Computed values

tetragonal Li3TaSe4 (I-42m) by PBEsol => hole mass (harmonic mean over directions) 1.379 m_e, shear modulus (Hill average) 7.62 GPa, Young's modulus (Hill average) 20.85 GPa, elastic constant C11 36.93 GPa, elastic constant C12 20.43 GPa
C8H8Cl4 (P21/c) by r2SCAN+rVV10+SOC => hole mass (harmonic mean over directions) 1.736 m_e
tetragonal LiCd2GaS4 (I-4), ε_biax = +3% in the (001) plane by PBEsol+D3(BJ) => hole mass (harmonic mean over directions) 0.484 m_e
C10H8I2N2Pt (C2/c) by TM (remark: doubtful) => hole mass (harmonic mean over directions) 3.139 m_e
trigonal PbMnCdF6 (P312) by rSCAN => hole mass (harmonic mean over directions) 3.293 m_e, largest spin moment on one atom 4.599 μB
hexagonal boron nitride (P-6m2), uniaxial strain ε = +1% along [1-100] by LDA (remark: doubtful) => hole mass (harmonic mean over directions) 1.333 m_e
monoclinic BeAs2 (P21/c), 5 GPa by PBEsol => hole mass (harmonic mean over directions) 0.299 m_e
trigonal Al6Se5S (P3m1), (0001) biaxial strain, ε_∥ = +3%, ε_⊥ = 0 by LDA => hole mass (harmonic mean over directions) 0.607 m_e
fluorite calcium difluoride, (110) biaxial strain, ε_∥ = +3%, ε_⊥ = 0 by SCAN+rVV10 => hole mass (harmonic mean over directions) 2.062 m_e, energy relative to the unstrained cell 15.48 meV/atom, mean in-plane stress, positive in tension 5.817 GPa
Ba2GaO3Br (P4/nmm) by r2SCAN => hole mass (harmonic mean over directions) 1.763 m_e
monoclinic disilver carbonate (P21/m), uniaxial strain ε = +1% along [001] by r2SCAN (remark: doubtful) => hole mass (harmonic mean over directions) 1.138 m_e
triclinic C4F4S3 (P-1) by HSE06+D3(BJ) (remark: doubtful) => hole mass (harmonic mean over directions) 6.842 m_e
YVO4 (I41/amd), -2% biaxial strain in the (100) plane by PBEsol => hole mass (harmonic mean over directions) 4.071 m_e, mean in-plane stress, positive in tension -7.360 GPa
tetragonal MgLi2SiS4 (I-42m) by PBEsol => hole mass (harmonic mean over directions) 1.424 m_e, shear modulus (Hill average) 18.57 GPa, Young's modulus (Hill average) 49.09 GPa, elastic constant C11 68.14 GPa, elastic constant C12 45.26 GPa
Mg2ZnCdO4 (P-1) by r2SCAN (remark: doubtful) => hole mass (harmonic mean over directions) 1.050 m_e
rhombohedral Mg2Hf7O16 (R-3) by PBEsol => hole mass (harmonic mean over directions) 4.378 m_e